Computed values

PbSiGe2 (space group #160) by RPBE => average DOS within approximately ±0.2 eV of the Fermi level 0.156 states/eV per atom, Fermi velocity averaged over the Fermi surface 6.004 10⁵ m/s
HfSnSe2Te2 (space group Pm), sheet, 2 layers by r2SCAN (remark: doubtful) => average DOS within approximately ±0.2 eV of the Fermi level 0.227 states/eV per atom
Fe3Ni2 (space group #12) by PBEsol => average DOS within approximately ±0.2 eV of the Fermi level 1.093 states/eV per atom, spin polarization near EF -46.14 %, largest local magnetic moment (spin contribution) 2.507 μ_B [expt.: Fe0.6Ni0.4 (alloy, Fm-3m): ordered moment = 2.44 μB (polycrystal, for Fe, 298 K, disordered, neutron scattering)]
B2 TiRu (space group Pm-3m), (110) surface, 10.9 Å film by PBEsol => average DOS within approximately ±0.2 eV of the Fermi level 0.716 states/eV per atom
Pd2SiGe (space group Pmc21), (010) surface, 6.2 Å film by BLYP => average DOS within approximately ±0.2 eV of the Fermi level 0.438 states/eV per atom
MoGeSi (space group #107) by optB88-vdW => average DOS within approximately ±0.2 eV of the Fermi level 0.126 states/eV per atom
ordered Hf0.5Zr0.5SeTe (space group #8), ultrathin sheet, 2L by PBE+D3(BJ) => average DOS within approximately ±0.2 eV of the Fermi level 0.207 states/eV per atom
PdNiGe (space group #129) by r2SCAN => average DOS within approximately ±0.2 eV of the Fermi level 0.155 states/eV per atom
TiWAl4 (space group #38), (010) slab, t_film = 3.8 Å by PBEsol => average DOS within approximately ±0.2 eV of the Fermi level 0.853 states/eV per atom
B2 CoTi (space group #221), (110) slab, t_film = 12.7 Å by PBE => average DOS within approximately ±0.2 eV of the Fermi level 0.830 states/eV per atom, spin polarization near EF 29.09 %, largest local magnetic moment (spin contribution) 0.884 μ_B
NbSiC2 (space group #186), (10-10) slab, t_film = 13.7 Å by PBE => average DOS within approximately ±0.2 eV of the Fermi level 0.395 states/eV per atom
ordered Hf0.5Ti0.5GeSi (space group #22), (110) slab, t_film = 6.5 Å by PBE => average DOS within approximately ±0.2 eV of the Fermi level 0.470 states/eV per atom
zinc-blende TaC, (110) slab, t_film = 10.1 Å by PBEsol => average DOS within approximately ±0.2 eV of the Fermi level 0.426 states/eV per atom
LiPdGa2 (space group #225), (110) slab, t_film = 8.8 Å by rev-vdW-DF2 => average DOS within approximately ±0.2 eV of the Fermi level 0.358 states/eV per atom
alpha-SnO (space group #129) by PBE => average DOS within approximately ±0.2 eV of the Fermi level 0.041 states/eV per atom
Y2AlSi2 (space group #71), (100) slab, t_film = 12.2 Å by r2SCAN => average DOS within approximately ±0.2 eV of the Fermi level 0.544 states/eV per atom
MnNiSe2 (space group #160) by rev-vdW-DF2 => average DOS within approximately ±0.2 eV of the Fermi level 0.522 states/eV per atom, Fermi velocity averaged over the Fermi surface 3.428 10⁵ m/s, spin polarization near EF 46.25 %, largest local magnetic moment (spin contribution) 3.179 μ_B
PtSeTe (space group #156), ultrathin sheet, 2L by PBE => average DOS within approximately ±0.2 eV of the Fermi level 0.346 states/eV per atom
B2 ScAg (space group #221), (110) slab, t_film = 9.7 Å by PBEsol => average DOS within approximately ±0.2 eV of the Fermi level 1.094 states/eV per atom
corundum-type Ti2O3, (0001) slab, t_film = 9.3 Å by LDA => average DOS within approximately ±0.2 eV of the Fermi level 1.048 states/eV per atom
hcp Ag (space group P63/mmc), (0001) surface, 9.5 Å film by WC+SOC => average DOS within approximately ±0.2 eV of the Fermi level 0.308 states/eV per atom
CeNi2SiGe (space group I4mm), (100) surface, 6.1 Å film by r2SCAN (remark: doubtful) => average DOS within approximately ±0.2 eV of the Fermi level 1.554 states/eV per atom
VSSe (space group #186), ultrathin sheet, layer number N = 1 by PBE+D3(BJ) (remark: doubtful) => average DOS within approximately ±0.2 eV of the Fermi level 0.877 states/eV per atom
CdI2-type FeBr2 (space group #164), ultrathin sheet, layer number N = 1 by PBEsol => average DOS within approximately ±0.2 eV of the Fermi level 0.931 states/eV per atom, spin polarization near EF -100 %, largest local magnetic moment (spin contribution) 3.545 μ_B
MnCu2 (space group #164), (0001) slab, t_film = 12.5 Å by LDA (remark: doubtful) => average DOS within approximately ±0.2 eV of the Fermi level 1.144 states/eV per atom
Mn2AlAs (space group #4), (100) slab, t_film = 14.1 Å by PBE => average DOS within approximately ±0.2 eV of the Fermi level 0.692 states/eV per atom, spin polarization near EF -4.65 %, largest local magnetic moment (spin contribution) 2.792 μ_B
CaZrGa2Pb2 (space group Amm2), (010) surface, 6.5 Å film by LDA => average DOS within approximately ±0.2 eV of the Fermi level 0.569 states/eV per atom
AlB2-type VB2 (space group #191), (11-20) slab, t_film = 4.5 Å by MS2 => average DOS within approximately ±0.2 eV of the Fermi level 0.458 states/eV per atom
Ca2Au2Pb (space group P4/mbm), (100) surface, 3.9 Å film by PBE (remark: doubtful) => average DOS within approximately ±0.2 eV of the Fermi level 0.565 states/eV per atom
BaSrCuO3 (space group #44) by LDA => average DOS within approximately ±0.2 eV of the Fermi level 0.113 states/eV per atom
delta-TiH2 (space group #225), (111) slab, t_film = 12.8 Å by PBE => average DOS within approximately ±0.2 eV of the Fermi level 0.715 states/eV per atom
RuB2 (space group Pmmn), (100) surface, 7.1 Å film by PBEsol => average DOS within approximately ±0.2 eV of the Fermi level 0.294 states/eV per atom